Within scalar-relativistic LDA, the Mg–K pair (neutral atoms, isolated) (lowest electronic state found, relative to the separate atoms) (remark: not checked against measurements) is found to have an interaction energy ΔE_int at 0.9 Å of 98.96 eV, an interaction energy ΔE_int at 1 Å of 70.92 eV, an interaction energy ΔE_int at 1.1 Å of 50.01 eV, an interaction energy ΔE_int at 1.2 Å of 34.81 eV, an interaction energy ΔE_int at 1.3 Å of 24.26 eV and an interaction energy ΔE_int at 1.4 Å of 17.12 eV.
the reaction cyclo[C(CCH3)CCHCHCH]* → cyclo[CCCHCHCH]* + CH3C* on Si-terminated CoSi2(111) was studied in r2SCAN+rVV10//rev-vdW-DF2 (remark: not checked against measurements), where its reaction energy with each species adsorbed separately equals 0.75 eV.
Within PBE0-D3(BJ)/SMD//B3LYP-D4 with no outer waters, the aqueous conversion of [CdF(OH)(H2O)3] (distorted trigonal bipyramidal, singlet) to [CdF(OH)(H2O)] (T-shaped, singlet) (balanced by liquid water) (remark: not checked against measurements; a structure keeps a stray imaginary mode) is found to have a ΔG°(25 °C) of 5.4 kJ mol⁻¹.
Within HSE06 on r2SCAN geometries, an In atom (bonded to 5 O; 3.27 Å from the defect) at interstitial H (charge -1; as H on metal; nearest metals Zn at 1.7 Å, In at 1.7 Å, Zn at 2.5 Å, In at 3.1 Å and In at 3.3 Å) in amorphous In-Ga-Zn-O (In:Ga:Zn = 5:1:3) (remark: such values missed their lab check, which had only other elements; a learned potential made the glass; usually not the lowest form at this charge) is found to have a ¹¹⁵In C_Q of 155 MHz.
Within DFT-PBEsol, anti-site disordering in niobium trialuminide (I4/mmm) (D022 structure, long-range order parameter 0.89, where 1 is ordered and 0 random) is found to have a typical dNN(Nb–Nb) of 3.80 Å, a typical dNN(Nb→Al) of 2.71 Å and a typical dNN(Al–Al) of 2.71 Å.
Within rev-vdW-DF2, MoO2Br2(ad) → MoO2Br(ad) + Br(ad) on β-Mo2N(001) (Mo/N-terminated) (remark: it probably has a faster way to split) is found to have a stretched Mo-Br bond length in the TS geometry (bond breaking) of 3.31 Å, an imaginary frequency of the transition state (magnitude, rigid slab) of 49 cm^-1, a net Bader charge of the adsorbate at the transition state of -1.55 e and a zero-point vibrational energy correction to the forward reaction barrier of -0.01 eV.
A Ga atom (bonded to 4 O; 2.73 Å from the defect) at an O vacancy (charge +2; the missing O was bonded to 1 In and 2 Ga; nearest metals Ga at 2.4 Å, Zn at 2.7 Å, Ga at 2.7 Å, In at 2.8 Å and Zn at 2.8 Å) in InGaZnO4 quenched into the amorphous state at 3 K ps⁻¹ was studied in DFT-r2SCAN (remark: not checked against measurements; a learned potential made the glass; without the cell's charged background, about 0.2 eV higher per unit of positive charge; with the core hole its sign may differ), where its initial-state contribution to the Ga 1s binding energy shift from the average over Ga atoms in the defect-free film equals -0.14 eV and its Ga 1s binding energy shift in the initial-state approximation, relative to the same atom without the defect equals 0.07 eV.
molybdenum interstitial in amorphous Al2O3 (charge +3, Fermi level at mid-gap, mean over cells' lowest sites) was studied in DFT-r2SCAN (remark: not checked against measurements; a learned potential made the glass; the glass settled further in some cells), where its formation energy with μ_Mo = E(bulk Mo) equals 2.28 eV and its E_sol (ref. free Mo atom) equals -3.34 eV.